First-principles data

| formula | system | method | remark | initial-state Si 2p binding-energy shift caused by the defect (one atom 3.5 Å from the defect's centre) [eV] | initial-state O 1s binding-energy shift caused by the defect (one atom 3.6 Å from the defect's centre) [eV] | initial-state N 1s binding-energy shift caused by the defect (one atom 3.6 Å from the defect's centre) [eV] | initial-state O 1s binding-energy shift caused by the defect (one atom 3.7 Å from the defect's centre) [eV] | initial-state Si 2p binding-energy shift caused by the defect (one atom 3.7 Å from the defect's centre) [eV] | initial-state Si 2p binding-energy shift caused by the defect (one atom 3.9 Å from the defect's centre) [eV] |
|---|---|---|---|---|---|---|---|---|---|
| Si(001) with an overlayer of Si4O5N2 | Si dangling bond (backed by two N and one O) with added OH (charge 0; 4.2 Å into the amorphous Si4O5N2 from the interface; nearest its centre are O at 0.5 Å, H at 1.0 Å and Si at 1.3 Å) in a stack | PBEsol on HSE06 geometries | atoms' shifts narrowly missed their lab check; one small model of the interface | -0.03 | 0.02 | 0.01 | 0.09 | -0.01 | 0.03 |